low-density amorphous InGaZnO4 (5.53 g/cm³), O atom (bonded to 1 In and 2 Ga; 2.83 Å from the defect) at interstitial H (charge -1; as H on metal; nearest metals In at 2.0 Å, In at 2.0 Å, Zn at 2.4 Å, Zn at 2.9 Å and In at 3.1 Å)
functional: r2SCAN meta-GGA
remark: such values missed their lab check; a learned potential made the glass; usually not the lowest form at this charge
C_Q (e²qQ/h) of ¹⁷O: 5.73 MHz
asymmetry ηQ of the quadrupole coupling tensor: 0.18